Calculated properties

According to r²SCAN+rVV10, glassy La₀.₅₁Ta₀.₄₉O₁.₉₉ (remark: a learned potential made the glass; this method failed its lab check; its conductivities tend to be low) has a κAF at 600 K of 0.778 W/(m K).
At the r²SCAN+rVV10 level, glassy Mg₀.₃₈Al₀.₃₁Si₀.₃₁O₁.₄₆₅ (remark: a learned potential made the glass; this method failed its lab check; its conductivities tend to be low) shows a κAF at 600 K of 1.41 W/(m K).